Calculated properties

We ran r2SCAN+rVV10//rev-vdW-DF2 on bond scission in Ta(CH3O)(NH2)* to give Ta(CH3O)* and NH2* on the N-terminated ε-TaN(10-11) slab (remark: the same calculation in rev-vdW-DF2 missed its lab check) and found that its ETS − EIS, with the adsorbed reactant as initial state is 0.69 eV.

When the gas-phase dissociative electron attachment e⁻ + TaF4(NiPr2) → TaF4 + NiPr2⁻ is calculated with r2SCAN-D4//ωB97X-D3(BJ) (remark: not checked against measurements), the thermochemical threshold Eth(0 K) is 3.00 eV.